At the DFT-r2SCAN level, the random-alloy phase of CrxMn1−xAu4 (x = 0.25) (I4/m) shows a mean sizes of spin moments in atomic spheres (Cr) of 3.75 μB and a mean sizes of spin moments in atomic spheres (Mn) of 4.29 μB.
At the r2SCAN+U level, the random-alloy phase of (VxIn1−x)2O3 (x = 0.875) (C2/c) shows a mean sizes of spin moments in atomic spheres (V) of 1.47 μB.
According to r2SCAN+rVV10, the random-alloy phase of (BixFe1−x)2S3 (x = 0.9585) (Pnma) has a mean sizes of spin moments in atomic spheres (Fe) of 3.62 μB.
At the r2SCAN+U level, the random-alloy phase of NiTaSbO6 (P4_2/mnm) shows a mean sizes of spin moments in atomic spheres (Ni) of 1.71 μB.
At the DFT-r2SCAN level, the random-alloy phase of MnxY1−xCoGe (x = 0.25) (Pnma) (remark: One of its two starts of the spins gave no result, and may have been far lower, so its energies are only upper limits) shows a mean sizes of spin moments in atomic spheres (Mn) of 3.99 μB and a mean sizes of spin moments in atomic spheres (Co) of 1.18 μB.
According to DFT-r2SCAN, a random alloy of HfMn1.5Al0.5 (P63/mmc) has a mean sizes of spin moments in atomic spheres (Hf) of 0.22 μB and a mean sizes of spin moments in atomic spheres (Mn) of 3.15 μB.
According to DFT-r2SCAN, the random-alloy phase of SrGdYO4 (Pnma) has a mean sizes of spin moments in atomic spheres (Gd) of 6.84 μB.
According to r2SCAN+U, the random-alloy phase of Ta2V0.083Ni0.917O6 (P4_2/mnm) has a mean sizes of spin moments in atomic spheres (Ni) of 1.71 μB and a mean sizes of spin moments in atomic spheres (V) of 2.12 μB.
At the r2SCAN+U level, a random alloy of Ta2V0.917Ni0.083O6 (P42/mnm) shows a mean sizes of spin moments in atomic spheres (V) of 2.14 μB and a mean sizes of spin moments in atomic spheres (Ni) of 1.72 μB.
At the r2SCAN+U level, the random-alloy phase of NixMg1−xTiO3 (x = 0.625) (R-3) shows a mean sizes of spin moments in atomic spheres (Ni) of 1.69 μB.
At the DFT-r2SCAN level, the random-alloy phase of Ba2LaRu0.5Bi0.5O6 (P-1) shows a mean sizes of spin moments in atomic spheres (Ru) of 1.63 μB and a mean sizes of spin moments in atomic spheres (O) of 0.05 μB.
At the DFT-r2SCAN level, the random-alloy phase of Ni0.75Fe2.25P (I-4) shows a mean sizes of spin moments in atomic spheres (Fe) of 2.45 μB, a mean sizes of spin moments in atomic spheres (Ni) of 0.25 μB and a mean sizes of spin moments in atomic spheres (P) of 0.06 μB.